monoclinic Ir₃Rh₂La₈ (C2/m) / r²SCAN / n(Ir 5d) per atom summed over filled states: 8.0 / centre of gravity of the occupied Ir 5d states with respect to the Fermi energy: -2.79 eV
tetragonal Zn₂HfMg (P4/mmm) / r²SCAN / n(Hf 5d) per atom summed over filled states: 3.7 / centre of gravity of the occupied Hf 5d states with respect to the Fermi energy: -1.86 eV / n(Zn 3d) per atom summed over filled states: 9.9 / centre of gravity of the occupied Zn 3d states with respect to the Fermi energy: -7.47 eV
rhombohedral Rb₂PdI₆O₁₈ (R3̄) / r²SCAN / n(Rb 4p) per atom summed over filled states: 6.0 / occupied Rb 4p band centre relative to the VBM: -7.95 eV / n(Pd 4d) per atom summed over filled states: 7.9 / occupied Pd 4d band centre relative to the VBM: -3.43 eV / n(I 5p) per atom summed over filled states: 2.3 / occupied I 5p band centre relative to the VBM: -4.88 eV
tetragonal RbGeF₅ (P4/mmm) / r²SCAN / n(Rb 4p) per atom summed over filled states: 6.0 / occupied Rb 4p band centre relative to the VBM: -6.41 eV / n(Ge 4s) per atom summed over filled states: 0.5 / occupied Ge 4s band centre relative to the VBM: -6.91 eV / n(Ge 4p) per atom summed over filled states: 0.7 / occupied Ge 4p band centre relative to the VBM: -3.98 eV
tetragonal W₁₁V₅ (P4/mmm) / r²SCAN / n(V 3d) per atom summed over filled states: 3.9 / centre of gravity of the occupied V 3d states with respect to the Fermi energy: -1.68 eV / n(W 5d) per atom summed over filled states: 5.0 / centre of gravity of the occupied W 5d states with respect to the Fermi energy: -2.56 eV
tetragonal Pt₆VSc (P4/mmm) / r²SCAN / n(Sc 3d) per atom summed over filled states: 1.8 / centre of gravity of the occupied Sc 3d states with respect to the Fermi energy: -3.33 eV / n(V 3d) per atom summed over filled states: 3.7 / centre of gravity of the occupied V 3d states with respect to the Fermi energy: -2.35 eV / n(Pt 5d) per atom summed over filled states: 8.9 / centre of gravity of the occupied Pt 5d states with respect to the Fermi energy: -3.68 eV
tetragonal Zn₂AgIr (P4/mmm) / r²SCAN / n(Ir 5d) per atom summed over filled states: 8.5 / centre of gravity of the occupied Ir 5d states with respect to the Fermi energy: -2.48 eV / n(Ag 4d) per atom summed over filled states: 9.9 / centre of gravity of the occupied Ag 4d states with respect to the Fermi energy: -5.36 eV / n(Zn 3d) per atom summed over filled states: 10 / centre of gravity of the occupied Zn 3d states with respect to the Fermi energy: -7.40 eV
monoclinic Pd₂Ba₂As (C2/m) / r²SCAN+rVV10 / n(Ba 5p) per atom summed over filled states: 6.0 / centre of gravity of the occupied Ba 5p states with respect to the Fermi energy: -13.75 eV / n(Pd 4d) per atom summed over filled states: 9.5 / centre of gravity of the occupied Pd 4d states with respect to the Fermi energy: -2.72 eV / n(As 4s) per atom summed over filled states: 1.7 / centre of gravity of the occupied As 4s states with respect to the Fermi energy: -10.72 eV
triclinic C₁₂H₁₁ClO₄S (P1̄) / r²SCAN+rVV10 / n(C 2p) per atom summed over filled states: 2.7 / occupied C 2p band centre relative to the VBM: -5.26 eV / n(H 1s) per atom summed over filled states: 0.7 / occupied H 1s band centre relative to the VBM: -5.71 eV / n(O 2p) per atom summed over filled states: 4.4 / occupied O 2p band centre relative to the VBM: -4.23 eV
monoclinic TlAsO₂ (Cc) / r²SCAN+rVV10 / n(As 4p) per atom summed over filled states: 1.8 / occupied As 4p band centre relative to the VBM: -3.75 eV / n(O 2p) per atom summed over filled states: 4.9 / occupied O 2p band centre relative to the VBM: -3.04 eV
triclinic C₂₈H₃₂Br₂CuN₈O₂ (P1̄) / r²SCAN+rVV10 / n(C 2p) per atom summed over filled states: 2.8 / occupied C 2p band centre relative to the VBM: -5.06 eV / n(O 2p) per atom summed over filled states: 5.0 / occupied O 2p band centre relative to the VBM: -4.25 eV / n(Br 4p) per atom summed over filled states: 5.7 / occupied Br 4p band centre relative to the VBM: -0.73 eV
CaPd2Ga (R-3m) / r²SCAN / n(Pd 4d) per atom summed over filled states: 9.5 / centre of gravity of the occupied Pd 4d states with respect to the Fermi energy: -3.18 eV / n(Ga 4s) per atom summed over filled states: 1.3 / centre of gravity of the occupied Ga 4s states with respect to the Fermi energy: -6.70 eV / n(Ga 4p) per atom summed over filled states: 2.4 / centre of gravity of the occupied Ga 4p states with respect to the Fermi energy: -2.94 eV
tetragonal ordered SrPt₂Sn₁.₅Si₀.₅ (P4̄m2) / r²SCAN / n(Si 3p) per atom summed over filled states: 3.0 / centre of gravity of the occupied Si 3p states with respect to the Fermi energy: -3.28 eV
tetragonal In₂Pd₈As (P4/mmm) / r²SCAN / n(As 4s) per atom summed over filled states: 1.6 / centre of gravity of the occupied As 4s states with respect to the Fermi energy: -12.32 eV / n(As 4p) per atom summed over filled states: 3.4 / centre of gravity of the occupied As 4p states with respect to the Fermi energy: -4.84 eV
hexagonal Ce₃B₂O₆Cl₃ (P6₃/m) / r²SCAN+U / n(Ce 5d) per atom summed over filled states: 1.1 / occupied Ce 5d band centre relative to the VBM: -4.65 eV / n(Ce 4f) per atom summed over filled states: 1.2 / occupied Ce 4f band centre relative to the VBM: -0.26 eV / n(B 2p) per atom summed over filled states: 1.0 / occupied B 2p band centre relative to the VBM: -6.23 eV
monoclinic SbAsO₄ (P2₁/m) / r²SCAN+rVV10 / n(Sb 5s) per atom summed over filled states: 1.6 / occupied Sb 5s band centre relative to the VBM: -5.51 eV / n(Sb 5p) per atom summed over filled states: 1.4 / occupied Sb 5p band centre relative to the VBM: -3.92 eV / n(As 4s) per atom summed over filled states: 0.5 / occupied As 4s band centre relative to the VBM: -9.28 eV
sanmartinite (WZnO₄) / r²SCAN / n(Zn 3d) per atom summed over filled states: 9.9 / occupied Zn 3d band centre relative to the VBM: -4.03 eV / n(W 5d) per atom summed over filled states: 3.0 / occupied W 5d band centre relative to the VBM: -4.22 eV / n(O 2p) per atom summed over filled states: 4.9 / occupied O 2p band centre relative to the VBM: -2.69 eV
cubic AlRuFeHf (F4̄3m) / r²SCAN / n(Hf 5d) per atom summed over filled states: 3.1 / centre of gravity of the occupied Hf 5d states with respect to the Fermi energy: -2.74 eV / n(Fe 3d) per atom summed over filled states: 6.8 / centre of gravity of the occupied Fe 3d states with respect to the Fermi energy: -2.06 eV / n(Ru 4d) per atom summed over filled states: 7.5 / centre of gravity of the occupied Ru 4d states with respect to the Fermi energy: -2.55 eV
trigonal MnZnMgF₆ (P3̄1c) / r²SCAN+U / n(Zn 3d) per atom summed over filled states: 10 / occupied Zn 3d band centre relative to the VBM: -4.26 eV / n(Mn 3d) per atom summed over filled states: 5.1 / occupied Mn 3d band centre relative to the VBM: -1.38 eV / n(F 2p) per atom summed over filled states: 5.8 / occupied F 2p band centre relative to the VBM: -4.06 eV
tetragonal AlRuHfSc (P4mm) / r²SCAN / n(Al 3p) per atom summed over filled states: 2.4 / centre of gravity of the occupied Al 3p states with respect to the Fermi energy: -3.05 eV
orthorhombic Rb₂SbF₅ (Cmcm) / r²SCAN / n(F 2p) per atom summed over filled states: 5.7 / occupied F 2p band centre relative to the VBM: -3.17 eV
tetragonal Co₄Fe₃Ge (P4/mmm) / r²SCAN / n(Ge 4p) per atom summed over filled states: 3.4 / centre of gravity of the occupied Ge 4p states with respect to the Fermi energy: -4.96 eV
tetragonal CuCoYSi₂ (I4̄m2) / r²SCAN / n(Y 4d) per atom summed over filled states: 2.3 / centre of gravity of the occupied Y 4d states with respect to the Fermi energy: -2.93 eV / n(Co 3d) per atom summed over filled states: 7.9 / centre of gravity of the occupied Co 3d states with respect to the Fermi energy: -2.41 eV / n(Cu 3d) per atom summed over filled states: 9.7 / centre of gravity of the occupied Cu 3d states with respect to the Fermi energy: -4.13 eV
Zr5Co4Zn (P4/mmm) / r²SCAN / n(Zr 4d) per atom summed over filled states: 3.3 / centre of gravity of the occupied Zr 4d states with respect to the Fermi energy: -2.18 eV / n(Co 3d) per atom summed over filled states: 7.7 / centre of gravity of the occupied Co 3d states with respect to the Fermi energy: -2.42 eV / n(Zn 3d) per atom summed over filled states: 9.9 / centre of gravity of the occupied Zn 3d states with respect to the Fermi energy: -7.21 eV
NH4CdPO4·H2O (Pnma) / r²SCAN+rVV10 / n(P 3p) per atom summed over filled states: 1.1 / occupied P 3p band centre relative to the VBM: -4.63 eV / n(O 2p) per atom summed over filled states: 5.1 / occupied O 2p band centre relative to the VBM: -2.86 eV
orthorhombic Co₂TiSc₂ (Immm) / r²SCAN / n(Sc 3d) per atom summed over filled states: 1.8 / centre of gravity of the occupied Sc 3d states with respect to the Fermi energy: -1.82 eV / n(Ti 3d) per atom summed over filled states: 3.0 / centre of gravity of the occupied Ti 3d states with respect to the Fermi energy: -1.79 eV / n(Co 3d) per atom summed over filled states: 8.0 / centre of gravity of the occupied Co 3d states with respect to the Fermi energy: -1.94 eV
tetragonal Ni₉CeSi₄ (I4/mcm) / r²SCAN / n(Ce 5d) per atom summed over filled states: 2.5 / centre of gravity of the occupied Ce 5d states with respect to the Fermi energy: -3.13 eV / n(Ce 4f) per atom summed over filled states: 1.1 / centre of gravity of the occupied Ce 4f states with respect to the Fermi energy: -0.55 eV / n(Ni 3d) per atom summed over filled states: 8.9 / centre of gravity of the occupied Ni 3d states with respect to the Fermi energy: -2.28 eV
orthorhombic W₃UO₁₁ (Pmma) / r²SCAN+U / n(O 2p) per atom summed over filled states: 4.8 / centre of gravity of the occupied O 2p states with respect to the Fermi energy: -4.95 eV
monoclinic V₆O₅F₁₉ (Cm) / r²SCAN+U+rVV10 / n(V 3d) per atom summed over filled states: 2.7 / occupied V 3d band centre relative to the VBM: -4.67 eV / n(O 2p) per atom summed over filled states: 4.5 / occupied O 2p band centre relative to the VBM: -3.38 eV / n(F 2p) per atom summed over filled states: 5.4 / occupied F 2p band centre relative to the VBM: -3.73 eV
Zr2VAlN (P4/mmm) / r²SCAN / n(N 2p) per atom summed over filled states: 4.1 / centre of gravity of the occupied N 2p states with respect to the Fermi energy: -5.61 eV
orthorhombic Al₂Fe₃ (Fdd2) / r²SCAN / n(Fe 3d) per atom summed over filled states: 6.8 / centre of gravity of the occupied Fe 3d states with respect to the Fermi energy: -2.70 eV / n(Al 3p) per atom summed over filled states: 2.5 / centre of gravity of the occupied Al 3p states with respect to the Fermi energy: -3.94 eV
CmS2 (P21/c) / r²SCAN / number of electrons in occupied 6d states per curium atom: 1.9 / number of electrons in occupied 5f states per curium atom: 7.1 / center of gravity of occupied Cm 5f states relative to the valence band edge E_v: -3.00 eV / n(S 3p) per atom summed over filled states: 4.5 / occupied S 3p band centre relative to the VBM: -3.00 eV